DFT results

formula  space group  system  method  result  experiment
(110)-oriented B1 HfN surface  -  4.8 Å slab  PBE  density of states within about 0.2 eV of the Fermi energy 0.636 states/eV per atom  -
Ge$_3$Si$_2$  No. 8  $\mathrm{Sn_{Ge}}$ (site 6 of 6), 1/18 substitution  PBEsol  energy of substitution 0.36 eV  -
(001)-oriented AlPO$_4$ surface  No. 4  4.5 Å slab  HSE06  theoretical band gap E$_g$ 7.40 eV  bulk AlPO4 (phase not stated): optical gap 8.1 eV
PtCu  -  (11-20) film, about 10 Å thick ({110} on the underlying cubic axes), with Ag for the outermost Cu  RPBE  work function 4.45 eV  -